Simulation summary

crystal & system & theory & remark & result \\
\hline
clean W(110) & reaction C4H10N* → C4H9N + H* at a full inhibitor layer of butylamine (bound by BuNH2 → C4H10N* + ½ H2; 6.1 per nm²), 1.48 nm² cell & transition-state theory on rev-vdW-DF2//r2SCAN+rVV10 & r2SCAN+rVV10 missed its lab check on layers' densities and losses; the loss may only thin the layer & log10 of the net rate per site in s⁻¹, ignoring competing reactions (150 °C) 3.0; log10 of the net rate per site in s⁻¹, ignoring competing reactions (250 °C) 5.0; log10 of the net rate per site in s⁻¹, ignoring competing reactions (350 °C) 6.3; log10 of the net rate per site in s⁻¹, ignoring competing reactions (450 °C) 7.3 \\
bare TiN(100) surface & reaction Ru(PhEt)(Et-chd) → Ru(PhEt)* + Et-chd* (Ru(PhEt)(Et-chd) = (1-ethyl-1,4-cyclohexadiene)(ethylbenzene)ruthenium) at a full inhibitor layer of trimethoxy(propyl)silane (bound by Si(nPr)(OMe)3 → SiC5H13O2* + CH3O*; 1.7 per nm²), less one molecule per cell,, 1.78 nm² cell, gas at 10 Pa & transition-state theory on optB88-vdW//r2SCAN+rVV10 & not checked against measurements; a by-product's leaving isn't counted; from a constrained structure, not a true saddle; the top may be a constrained point on the way into the layer; with estimated vibrations & log10 of the net rate per site in s⁻¹, ignoring competing reactions (150 °C) 0.5; log10 of the net rate per site in s⁻¹, ignoring competing reactions (250 °C) 0.6; log10 of the net rate per site in s⁻¹, ignoring competing reactions (350 °C) 0.6 \\
bare Mo(110) & reaction Mo(NMe2)4 → Mo(NMe2)3* + NMe2* (Mo(NMe2)4 = tetrakis(dimethylamido)molybdenum) at a full inhibitor layer of butanethiol (bound by BuSH → C4H9S* + ½ H2; 5.9 per nm²), 1.54 nm² cell, gas at 10 Pa & transition-state theory on rev-vdW-DF2//r2SCAN+rVV10 & not checked against measurements; a surface atom is drawn up, over an unknown barrier; from a constrained structure, not a true saddle; the final products' energy is unknown; with estimated vibrations & log10 of the net rate per site in s⁻¹, ignoring competing reactions (150 °C) -91.7; log10 of the net rate per site in s⁻¹, ignoring competing reactions (250 °C) -75.2; log10 of the net rate per site in s⁻¹, ignoring competing reactions (350 °C) -64.0 \\
clean Ru(0001) & reaction C6H15O3Si* + H2O → Si(nPr)(OMe)3 + OH* at a full inhibitor layer of trimethoxy(propyl)silane (bound by Si(nPr)(OMe)3 → SiC6H15O3* + ½ H2; 1.9 per nm²), 1.57 nm² cell, gas at 10 Pa & transition-state theory on optB88-vdW//r2SCAN+rVV10 & r2SCAN+rVV10 missed its lab check on layers' densities and losses; the loss may only thin the layer & log10 of the net rate per site in s⁻¹, ignoring competing reactions (150 °C) -7.3; log10 of the net rate per site in s⁻¹, ignoring competing reactions (250 °C) -5.9; log10 of the net rate per site in s⁻¹, ignoring competing reactions (350 °C) -4.9; log10 of the net rate per site in s⁻¹, ignoring competing reactions (450 °C) -4.1 \\
amorphous Si$_{2}$N$_{2}$O surface terminated with 1.7 NH$_{2}$, 3.4 OH and 3.4 NH groups per nm² & reaction N-H* + GeH4 → N-GeH3* + H2, 1.18 nm² cell, gas at 10 Pa & transition-state theory on HSE06-D3(BJ)//r2SCAN+rVV10 & r2SCAN+rVV10 missed its lab check on sticking probabilities; its edge-sharing tetrahedra may be unusually reactive; one patch of a glass that a learned potential made; the slab has a lower form; with estimated vibrations & log10 of the net rate per site in s⁻¹, ignoring competing reactions (150 °C) -17.2; log10 of the net rate per site in s⁻¹, ignoring competing reactions (250 °C) -13.8; log10 of the net rate per site in s⁻¹, ignoring competing reactions (350 °C) -11.4; log10 of the net rate per site in s⁻¹, ignoring competing reactions (450 °C) -9.7 \\
a-SiO$_{2}$ (4.1 OH/nm²) & reaction O-H* + Mo(NtBu)2(NMe2)2 → O-Mo(NtBu)2(NMe2)* + HNMe2 (Mo(NtBu)2(NMe2)2 = bis(tert-butylimido)bis(dimethylamido)molybdenum) at a full inhibitor layer of acetic acid (bound by AcOH + OH* → C2H3O2* + H2O; 3.4 per nm²), less one molecule per cell,, 1.45 nm² cell, gas at 10 Pa & transition-state theory on r2SCAN+rVV10 & not checked against measurements; an unconfirmed saddle; one patch of a glass that a learned potential made; the separated products may be too high; the slab has a lower form; with estimated vibrations & log10 of the net rate per site in s⁻¹, ignoring competing reactions (150 °C) 4.1; log10 of the net rate per site in s⁻¹, ignoring competing reactions (250 °C) 3.9; log10 of the net rate per site in s⁻¹, ignoring competing reactions (350 °C) 3.0 \\
amorphous Si$_{3}$N$_{4}$ with 4.3×10¹⁴ cm⁻² NH$_{2}$ and 4.3×10¹⁴ cm⁻² NH & reaction Ru(tmm)(CO)3 → Ru(tmm)(CO)2* + CO (Ru(tmm)(CO)3 = tricarbonyl(trimethylenemethane)ruthenium) at a full inhibitor layer of benzenethiol (bound by PhSH + NH2* → C6H5S* + NH3; 3.4 per nm²), less one molecule per cell,, 1.16 nm² cell, gas at 10 Pa & transition-state theory on r2SCAN+rVV10 & not checked against measurements; an unconfirmed saddle; its edge-sharing tetrahedra may be unusually reactive; one patch of a glass that a learned potential made; the slab has a lower form; with estimated vibrations & log10 of the net rate per site in s⁻¹, ignoring competing reactions (150 °C) -20.8; log10 of the net rate per site in s⁻¹, ignoring competing reactions (250 °C) -16.9; log10 of the net rate per site in s⁻¹, ignoring competing reactions (350 °C) -14.2 \\
amorphous WO$_{3}$ surface bearing 4.1 OH groups per square nanometer, a model of the native oxide on W metal & reaction O-H* + HfCp2Cl2 → O-Hf(C5H5)Cl2* + CpH (HfCp2Cl2 = dichlorobis(cyclopentadienyl)hafnium), 1.46 nm² cell, gas at 10 Pa & transition-state theory on rev-vdW-DF2//r2SCAN+rVV10 & this method missed its lab check on sticking probabilities; a lower path may exist; one patch of a glass that a learned potential made; with estimated vibrations & log10 of the net rate per site in s⁻¹, ignoring competing reactions (150 °C) -6.4; log10 of the net rate per site in s⁻¹, ignoring competing reactions (250 °C) -5.6; log10 of the net rate per site in s⁻¹, ignoring competing reactions (350 °C) -5.1; log10 of the net rate per site in s⁻¹, ignoring competing reactions (450 °C) -4.7 \\